## V2Mo2Ge3Si5 in Amm2, Hf substituting for V (next to 3 Ge and 7 Si), 1 in 6
DFT (r2SCAN) results
lattice constant a: 9.160 Å
lattice constant b: 4.576 Å
lattice constant c: 7.979 Å
mean distance from the doped site to its 10 nearest neighbours: 2.707 Å
change in volume per atom: 2.070 %